Simulation summary

* GeSiCSn(11-20) surface in R3m, 5.7 Å thick film: DFT (PBEsol) (remark: doubtful: it includes the strain energy of another functional's geometry) E_surf 1.22 J/m2
* GaAlN2(11-20) surface in P3m1, 7.9 Å thick film: PBE+D3(BJ) (remark: doubtful: it includes the strain energy of another functional's geometry) E_surf 2.36 J/m2
* Co2NiSi6 in P-3m1, (10-10) surface, 13.0 Å film: DFT (PBEsol) E_surf 2.13 J/m2
* Pt (platinum), (111) face, 11.4 Å thick film: PET-OMAD-S (machine-learned potential) E_surf 1.59 J/m2; vs lab value: Pt (Fm-3m): mean surface energy = 2.28 J/m² (solid at melting point)
* MgHg3ZnTe5 in Imm2, (100) surface, 6.8 Å film: optB88-vdW (remark: doubtful: it includes the strain energy of another functional's geometry) E_surf 0.35 J/m2
* WC-type molybdenum mononitride(11-20) surface in P-6m2, 8.5 Å thick film: r2SCAN meta-GGA (remark: doubtful: it includes the strain energy of another functional's geometry) E_surf 2.04 J/m2
* B2 CoFe(110) surface, 12.1 Å thick film: DFT (PBE) E_surf 2.30 J/m2
* Zn3SSe2(100) surface in Cmc21, 11.7 Å thick film: DFT-LDA (remark: doubtful: it includes the strain energy of another functional's geometry) E_surf 0.50 J/m2